Simulation summary

| Compound | Symmetry | Case | Method | Remark | Result |
|---|---|---|---|---|---|
| VTaNbC3 | P3m1 | Hf substituting for V (site 1 of 2), 25% Hf | hybrid DFT (HSE06) | - | density of states within about 0.4 eV of the Fermi energy 0.281 states/eV per atom |
| LaCo4B | #191 | substitutional gadolinium on the lanthanum site (GdLa) (18-fold site), 1 in 6 | HSE03 | - | density of states within about 0.4 eV of the Fermi energy 0.436 states/eV per atom; spin polarisation in the vicinity of the Fermi level -24.04 %; total spin magnetic moment of the cell 36.74 Bohr magnetons; maximum site-projected spin moment 6.740 Bohr magnetons |
| Ti3CAsN | #164 | neutral nitrogen on the arsenic site (NAs), 48-atom cell | BEEF-vdW | - | density of states within about 0.4 eV of the Fermi energy 0.420 states/eV per atom |
| BaPd2Al3 | #63 | - | optB88-vdW | - | density of states within about 0.4 eV of the Fermi energy 0.456 states/eV per atom |
| Mg3Zn8Ga | #8 | neutral magnesium vacancy (VMg) (next to 3 Ga, 1 Mg and 12 Zn), 36-atom cell | DFT-PBEsol | - | density of states within about 0.4 eV of the Fermi energy 0.292 states/eV per atom |
| Pd3In2Sb | #63 | - | DFT (r2SCAN) | - | density of states within about 0.4 eV of the Fermi energy 0.418 states/eV per atom |
| Mo2RuAl5 | #123 | neutral aluminum vacancy (VAl) (next to 8 Al and 4 Mo), 32-atom cell | HSE12s | - | density of states within about 0.4 eV of the Fermi energy 0.491 states/eV per atom |
| TaNi3 | #194 | substitutional niobium on the tantalum site (NbTa), 1 in 6 | r2SCAN+SOC | - | density of states within about 0.4 eV of the Fermi energy 0.509 states/eV per atom |
| RuIr6Ga | P4/mmm | - | DFT (r2SCAN) | - | density of states within about 0.4 eV of the Fermi energy 0.652 states/eV per atom |
| Sr2Ag3AlSn4 | #115 | neutral silver vacancy (VAg) (5-fold site), 30-atom cell | hybrid DFT (HSE06) | - | density of states within about 0.4 eV of the Fermi energy 0.263 states/eV per atom |
| MgCdIr2Rh2Al2 | #115 | - | DFT-PBEsol | doubtful | density of states within about 0.4 eV of the Fermi energy 0.367 states/eV per atom |
| Ta3NbV2C6 | #99 | substitutional titanium on the vanadium site (Ti(V)) (site 1 of 2), 1 in 8 | r2SCAN+SOC | - | density of states within about 0.4 eV of the Fermi energy 0.392 states/eV per atom |